DFT results

formula	space group	system	method	remark	result
Sr2Pt3AuGa4	C222	aluminum-for-gallium substitution (AlGa) (site 1 of 3), 1 in every 12 substituted	GGA-PBEsol	-	average DOS within approximately ±0.4 eV of the Fermi level 0.493 states/eV per atom
YPdGa2(010)	Cmcm	film 5.0 angstroms in thickness	vdW-DF2	-	average DOS within approximately ±0.2 eV of the Fermi level 0.777 states/eV per atom
MgCdSe2(11-20)	R-3m	film 5.9 angstroms in thickness	LAK	doubtful: it includes the strain energy of another functional's geometry	surface formation energy 0.7 J/m²
Cu3Sn(10-10)	P63/mmc	film 4.8 angstroms in thickness	GGA-PBEsol	-	vacuum work function 4.4 eV